Simulation summary

crystal	space group	system	functional	largest ratio of power factor to scattering time at 300 K [×10¹⁰ W/(m K² s)]	largest ratio of power factor to scattering time at 600 K [×10¹⁰ W/(m K² s)]	largest ratio of power factor to scattering time at 900 K [×10¹⁰ W/(m K² s)]
WLa3N5	I4/mcm, No. 140	conduction electrons	HSE06 + spin-orbit coupling	17	37	47
Bi2DyO4I	P4/mmm, No. 123	conduction electrons	HSE	2.2	6.1	11
mercury(I) tellurite	Pma2, No. 28	p-type carriers	r2SCAN + spin-orbit coupling	5.2	12	17
TmTlS2	R-3m, No. 166	conduction electrons	r2SCAN + spin-orbit coupling	14	37	62
Ga3AsS3	Cm, No. 8	conduction electrons	r2SCAN + spin-orbit coupling	4.0	15	35
aluminum selenide	Cc, No. 9	p-type carriers	r2SCAN + spin-orbit coupling	12	23	30
ScCuTe2	C2/m, No. 12	conduction electrons	HSE06 + spin-orbit coupling	16	46	73
α-germanium nitride	-	p-type carriers	HSE06 + spin-orbit coupling	16	21	23